First-principles data

The B-O interstitial pair in hexagonal Ru (space group P63/mmc, No. 194) (pair at 2.44 Å in a cell of 96 lattice sites, bridged by 2 host atoms, 6 Ru in the first shell of B, 4 in that of O) was studied in PBEsol on rescaled r²SCAN geometries (remark: not checked against measurements; may not be converged with the cell's size), where its E_b (positive if bound) equals -0.231 eV.